Calculated properties

crystal, case, theory, remark, ⁷¹Ga quadrupolar coupling constant C_Q [MHz], EFG asymmetry parameter η
non-crystalline In-Ga oxide of metal composition In:Ga = 1:5, "Ga atom (bonded to 4 O; to 5 O without the defect; 3.48 Å from the defect) at an O vacancy (charge +2; the missing O was bonded to 1 In and 2 Ga; nearest metals Ga at 2.1 Å, Ga at 2.3 Å, In at 2.4 Å, Ga at 3.1 Å and Ga at 3.2 Å)", r²SCAN, such values missed their lab check; a learned potential made the glass; includes a lasting rearrangement of the glass, 33.7, 0.29